First-principles data

monoclinic HfO2 (P21/c) alloyed with Ti at 25% of the metal sites, stress-free, Hf24Ti8O64 SQS supercell, one configuration by PBEsol (remark: not checked against measurements) -> shortest lattice parameter of the pseudocubic cell 5.021 angstrom, median of the three pseudocubic lattice parameters 5.108 angstrom, maximum pseudocubic lattice parameter 5.225 angstrom
t-Hf0.5Zr0.5O2:Lu (P42/nmc) with 6.25% Lu on the cation sublattice and 1.56% charge-compensating V_O on the O sublattice, in-plane lattice fixed to the polar phase's (001) plane at -2% biaxial strain, most stable orientation of this phase, one Hf15Zr15Lu2O63 special quasirandom structure by PBEsol (remark: not checked against measurements) -> shortest lattice parameter of the pseudocubic cell 4.944 angstrom, median of the three pseudocubic lattice parameters 5.110 angstrom, maximum pseudocubic lattice parameter 5.143 angstrom
P21/c Hf0.5Zr0.5O2 co-doped with 6.25% La and 6.25% Al on the cation sublattice, charge-compensated by vacancies on 3.12% of O sites, stress-free, Hf14Zr14La2Al2O62 SQS supercell, one configuration by HSE06 (remark: not checked against measurements) -> shortest lattice parameter of the pseudocubic cell 5.145 angstrom, median of the three pseudocubic lattice parameters 5.195 angstrom, maximum pseudocubic lattice parameter 5.312 angstrom
Hf0.5Zr0.5O2, tetragonal, S.G. P42/nmc, 6.25% of cation sites occupied by Ce, in-plane lattice fixed to the polar phase's (001) plane at 0% biaxial strain, most stable orientation of this phase, one Hf15Zr15Ce2O64 special quasirandom structure by PBEsol (remark: not checked against measurements) -> shortest lattice parameter of the pseudocubic cell 5.061 angstrom, median of the three pseudocubic lattice parameters 5.076 angstrom, maximum pseudocubic lattice parameter 5.260 angstrom
Sm-doped m-ZrO2 (P21/c), 12.5 cat% Sm, with 3.12% compensating O vacancies, stress-free, Zr28Sm4O62 SQS supercell, one configuration by HSE06 (remark: not checked against measurements) -> shortest lattice parameter of the pseudocubic cell 5.205 angstrom, median of the three pseudocubic lattice parameters 5.239 angstrom, maximum pseudocubic lattice parameter 5.358 angstrom
t-ZrO2:Sc (P42/nmc) with 6.25% Sc on the cation sublattice and 1.56% charge-compensating V_O on the O sublattice, in-plane lattice fixed to the polar phase's (001) plane at -2% biaxial strain, most stable orientation of this phase, one Zr30Sc2O63 special quasirandom structure by r²SCAN (remark: not checked against measurements) -> shortest lattice parameter of the pseudocubic cell 4.969 angstrom, median of the three pseudocubic lattice parameters 5.127 angstrom, maximum pseudocubic lattice parameter 5.171 angstrom
antipolar orthorhombic (Pbca) ZrO2 with La on 12.5% of the cation sites and compensating vacancies on 3.12% of the O sites, with the dopants clustered on neighbouring sites, stress-free, Zr28La4O62 cell by r²SCAN (remark: not checked against measurements) -> shortest lattice parameter of the pseudocubic cell 5.118 angstrom, median of the three pseudocubic lattice parameters 5.202 angstrom, maximum pseudocubic lattice parameter 5.313 angstrom
monoclinic ZrO2 (P21/c) alloyed with Ce at 9.38% of the metal sites, stress-free, Zr29Ce3O64 SQS supercell, one configuration by r²SCAN+rVV10 -> shortest lattice parameter of the pseudocubic cell 5.172 angstrom, median of the three pseudocubic lattice parameters 5.262 angstrom, maximum pseudocubic lattice parameter 5.324 angstrom
t-HfO2:Ca (P42/nmc) with 6.25% Ca on the cation sublattice and 3.12% charge-compensating V_O on the O sublattice, in-plane lattice fixed to the polar phase's (111) plane at +2% biaxial strain, most stable orientation of this phase, one Hf30Ca2O62 special quasirandom structure by r²SCAN+rVV10 (remark: not checked against measurements; the tetragonal cell is distorted, and is tetragonal only on average) -> shortest lattice parameter of the pseudocubic cell 5.088 angstrom, median of the three pseudocubic lattice parameters 5.143 angstrom, maximum pseudocubic lattice parameter 5.158 angstrom
Y-doped m-ZrO2 (P21/c), 12.5 cat% Y, with 3.12% compensating O vacancies, in-plane lattice fixed to the polar phase's (001) plane at +2% biaxial strain, most stable orientation of this phase, one Zr28Y4O62 special quasirandom structure by r²SCAN+rVV10 (remark: not checked against measurements) -> shortest lattice parameter of the pseudocubic cell 5.182 angstrom, median of the three pseudocubic lattice parameters 5.203 angstrom, maximum pseudocubic lattice parameter 5.388 angstrom
tetragonal (P42/nmc) HfO2 with Mg on 3.12% of the cation sites and compensating vacancies on 1.56% of the O sites, clamped to the polar phase's (111) plane at -3% biaxial strain, in its own lowest orientation, one quasi-random Hf31MgO63 cell by r²SCAN (remark: not checked against measurements; the tetragonal cell is distorted, and is tetragonal only on average) -> shortest lattice parameter of the pseudocubic cell 5.115 angstrom, median of the three pseudocubic lattice parameters 5.121 angstrom, maximum pseudocubic lattice parameter 5.255 angstrom
Ga-doped m-ZrO2 (P21/c), 6.25 cat% Ga, with 1.56% compensating O vacancies, in-plane lattice fixed to the polar phase's (001) plane at +3% biaxial strain, most stable orientation of this phase, one Zr30Ga2O63 special quasirandom structure by PBEsol (remark: not checked against measurements) -> shortest lattice parameter of the pseudocubic cell 5.099 angstrom, median of the three pseudocubic lattice parameters 5.192 angstrom, maximum pseudocubic lattice parameter 5.405 angstrom
tetragonal P42/nmc phase of HfO2 with 12.5% of its cations replaced by Y, one adjacent cation plane after another along the c axis of the polar phase, and 3.12% of its O atoms removed for charge neutrality, variable-cell relaxation to zero stress, Hf28Y4O62 supercell by PBEsol (remark: not checked against measurements; the tetragonal cell is distorted, and is tetragonal only on average) -> shortest lattice parameter of the pseudocubic cell 5.100 angstrom, median of the three pseudocubic lattice parameters 5.109 angstrom, maximum pseudocubic lattice parameter 5.133 angstrom
Hf0.5Zr0.5O2, non-polar orthorhombic phase (Pbcn), Mo on 12.5% and compensating vacancies on 6.25% of cation sites, stress-free, Zr14Hf12Mo4O64 SQS supercell, one configuration by r²SCAN (remark: not checked against measurements) -> shortest lattice parameter of the pseudocubic cell 4.995 angstrom, median of the three pseudocubic lattice parameters 5.128 angstrom, maximum pseudocubic lattice parameter 5.466 angstrom
ZrO2, tetragonal, S.G. P42/nmc, 6.25% of cation sites occupied by Si, in-plane lattice fixed to the polar phase's (111) plane at +3% biaxial strain, most stable orientation of this phase, one Zr30Si2O64 special quasirandom structure by LDA (remark: not checked against measurements; the tetragonal cell is distorted, and is tetragonal only on average) -> shortest lattice parameter of the pseudocubic cell 5.046 angstrom, median of the three pseudocubic lattice parameters 5.128 angstrom, maximum pseudocubic lattice parameter 5.175 angstrom
Ge-alloyed polar Pca2₁ Hf0.5Zr0.5O2 with Ge on 6.25% of cation sites, in-plane lattice fixed to the polar phase's (111) plane at 0% biaxial strain, most stable orientation of this phase, one Hf15Zr15Ge2O64 special quasirandom structure by LDA (remark: not checked against measurements) -> shortest lattice parameter of the pseudocubic cell 4.968 angstrom, median of the three pseudocubic lattice parameters 4.996 angstrom, maximum pseudocubic lattice parameter 5.221 angstrom